Compound	Space group	System	Method	Remark	Result
monoclinic Mg3Mn2Co2H12	Pm, No. 6	-	DFT (r2SCAN)	the magnetic order is undecided	highest magnetic moment on any atom 2.64 μ_B; saturation magnetic polarisation J_s 0.71 T; Fermi-level spin polarization magnitude 4 %; min(E_non-FM) − E_FM 4 meV per magnetic atom
Tl5CrCl8	Cmmm	-	r2SCAN+U+rVV10	-	average volume per atom 34.3 A^3/atom
hexagonal BaPd3Pb5	P6/mmm, No. 191	-	DFT (r2SCAN)	-	E_form -0.36 eV/atom
monoclinic LiGdTi2O6	P21/m, No. 11	-	r2SCAN+U	-	E_form -3.31 eV/atom
trigonal CuTiSbTe2	P-3m1, No. 164	-	DFT (r2SCAN)	-	mass per unit volume 6.29 g/cc; E_hull (compound itself excluded from the hull) 106 meV per atom; atomization energy per atom 3.52 eV/atom; DOS at the Fermi level 0.51 per eV per atom
monoclinic K2P4O11	C2, No. 5	-	DFT (r2SCAN)	-	E_form -2.31 eV/atom
triclinic Ni9As	P-1, No. 2	-	DFT (PBE)	-	average volume per atom 11.2 A^3/atom
LaRuB	P4/nmm	no spin	DFT (PBE)	-	average volume per atom 21.0 A^3/atom
orthorhombic Li5CrBr8	Cmmm, No. 65	-	DFT (r2SCAN)	the magnetic order is undecided	net magnetization 0.21 μB/atom
FeF2	Imma	-	a test of r2SCAN+U's magnetic order (no splitting calculated)	-	average altermagnetic spin splitting (HSE06) 0.000 eV
NaBaVO4	P-3m1	-	r2SCAN+U	-	E_form -2.70 eV/atom
hexagonal NaAuTe	P63/mmc, No. 194	-	DFT (r2SCAN)	-	E_form -0.61 eV/atom